Computed values

Compound & Case & Method & Remark & Result \\
\hline
clean Cu$_{2}$O(111) & ordered monolayer of the alcohol C8H18O (R-OH → RO* + H*, R = octyl, H* on a surface anion), 1-molecule cell, 3.23 molecules/nm² & rev-vdW-DF2 & a non-stoichiometric surface may be more stable; protons moved, so the layer isn't quite the equation's product; includes a rearrangement of the surface & number of gauche bonds in the tails 0 per cell; mean number of bonds to the surface 1 per molecule; bond length from the molecule's O to the surface's Cu 1.95 Å \\
pristine (101) face of TiO$_{2}$ in the anatase structure & ordered monolayer of the alcohol C12H26O (R-OH → RO* + H*, R = dodecyl, H* on a surface anion), 1-molecule cell, 2.58 molecules/nm² & rev-vdW-DF2 & protons moved, so the layer isn't quite the equation's product & number of gauche bonds in the tails 0 per cell; mean number of bonds to the surface 1 per molecule; bond length from the molecule's O to the surface's Ti 2.24 Å \\
clean TiN(100) & ordered monolayer of the carboxylic acid C13H26O2 (R-COOH → RCOO* + ½ H2, R = dodecyl), 2-molecule cell, 4.48 molecules/nm² & rev-vdW-DF2 & - & number of gauche bonds in the tails 0 per cell; mean number of bonds to the surface 2 per molecule; mean bond length from the molecule's O to the surface's Ti 2.07 Å \\
bare monoclinic HfO$_{2}$(001) substrate & ordered monolayer of the thiol C11H24S (R-SH → RS* + H*, R = undecyl, H* on a surface anion), 2-molecule cell, 2.53 molecules/nm² & rev-vdW-DF2 & includes a rearrangement of the surface & number of gauche bonds in the tails 0 per cell; mean number of bonds to the surface 1 per molecule; mean bond length from the molecule's S to the surface's Hf 2.50 Å \\
adsorbate-free Mo(110) surface & ordered monolayer of the phosphonic acid C4H11O3P (R-PO(OH)2 → RPO3H* + ½ H2, R = butyl), 2-molecule cell, 4.09 molecules/nm² & rev-vdW-DF2 & - & number of gauche bonds in the tails 0 per cell; mean number of bonds to the surface 3 per molecule; mean bond length from the molecule's O to the surface's Mo 2.28 Å \\
bare α-Al2O3(0001) & ordered monolayer of the thiol C6H5F9S (R-SH → RS* + H*, R = 1H,1H,2H,2H-perfluorohexyl, H* on a surface anion), 3.41 molecules per nm², 2 per cell & rev-vdW-DF2 & - & number of gauche bonds in the tails 1 per cell; mean number of bonds to the surface 1.5 per molecule; bond length from the molecule's F to the surface's Al 2.00 Å; mean bond length from the molecule's S to the surface's Al 2.21 Å \\
adsorbate-free Cu(111) surface & ordered monolayer of the thiol C12H23F3S (R-SH → RS* + ½ H2, R = 12,12,12-trifluorododecyl), 1-molecule cell, 3.64 molecules/nm² & rev-vdW-DF2 & without the metal adatoms that real thiolates bind & number of gauche bonds in the tails 0 per cell; mean number of bonds to the surface 2 per molecule; mean bond length from the molecule's S to the surface's Cu 2.29 Å \\
adsorbate-free W(110) surface & ordered monolayer of the sulfonic acid C12H26O3S (R-SO3H → RSO3* + ½ H2, R = dodecyl), 1-molecule cell, 3.54 molecules/nm² & rev-vdW-DF2 & - & number of gauche bonds in the tails 0 per cell; mean number of bonds to the surface 3 per molecule; mean bond length from the molecule's O to the surface's W 2.26 Å \\
α-cristobalite SiO$_{2}$(101) with 4.9 Q³ silanols per nm² & ordered monolayer of the silanetriol C11H27NO3Si (O-H* + R-Si(OH)3 → O-Si(OH)2R* + H2O, R = 11-aminoundecyl), 2-molecule cell, 4.9 molecules/nm² & rev-vdW-DF2 & the silanes aren't cross-linked & number of gauche bonds in the tails 0 per cell; mean number of bonds to the surface 1 per molecule; mean bond length from the molecule's Si to the surface's O 1.67 Å \\
adsorbate-free Co(0001) surface & ordered monolayer of the amine C8H19N (R-NH2 → RNH2*, R = octyl), 1-molecule cell, 3.81 molecules/nm² & rev-vdW-DF2 & - & number of gauche bonds in the tails 0 per cell; mean number of bonds to the surface 1 per molecule; bond length from the molecule's N to the surface's Co 2.12 Å \\
adsorbate-free Ru(0001) surface & ordered monolayer of the phosphonic acid C10H6F17O3P (R-PO(OH)2 → RPO3* + H2, R = 1H,1H,2H,2H-perfluorodecyl), 1-molecule cell, 2.27 molecules/nm² & rev-vdW-DF2 & - & number of gauche bonds in the tails 0 per cell; mean number of bonds to the surface 3 per molecule; mean bond length from the molecule's O to the surface's Ru 2.07 Å \\
adsorbate-free Ag(111) surface & ordered monolayer of the thiol C11H24S (R-SH → RS* + ½ H2, R = undecyl), 2-molecule cell, 5.56 molecules/nm² & rev-vdW-DF2 & without the metal adatoms that real thiolates bind & number of gauche bonds in the tails 0 per cell; mean number of bonds to the surface 2.5 per molecule; mean bond length from the molecule's S to the surface's Ag 2.56 Å \\